DFT results

BaGeF₆ (space group R-3m) (+1.6% biaxial strain in the (0001) plane) was studied in PBE, where its ε⊥ (normal to the (0001) plane) equals -0.808 %.
Within PBEsol, Sc₆YN₇ (space group R-3m) (-1.5% biaxial strain in the (0001) plane) is found to have an ε⊥ (normal to the (0001) plane) of 0.704 %.
HgAs₂O₆ (space group P-31m) (+1.5% biaxial strain in the (0001) plane) was studied in PBEsol, where its ε⊥ (normal to the (0001) plane) equals -1.466 %.
ordered Sn₀.₇₅Si₀.₂₅O₂ (space group R-3) (+2.4% biaxial strain in the (0001) plane) was studied in PBEsol, where its ε⊥ (normal to the (0001) plane) equals -1.212 %.